Simulation summary

Crystal	Symmetry	Case	Functional	Remark	Specific surface energy [J/m²]
trigonal La12Ag3InGe4S28(01-12) slab	P3	-	r²SCAN	perhaps lowered by a distortion	0.59
BaAg4Ga2	Cmmm	(100) surface	r²SCAN	-	0.86
rhombohedral TaSe(0001) slab	R-3m	-	r2SCAN+D4	-	0.15
monoclinic Pd4Cu3(3 1 -1) slab	C2/m	-	r²SCAN	-	1.53
cubic LiTiIrAl(3 3 1) slab	F-43m	-	r²SCAN	-	1.85
cubic Ca3MgO4(1 0 0) slab	Pm-3m	-	r²SCAN	-	0.73
Y6GaTe3Se2	C2/m	(11-1) surface	r2SCAN+rVV10	-	0.97
V2Ru3Be	P-3m1	(21-32) surface	r²SCAN	-	3.24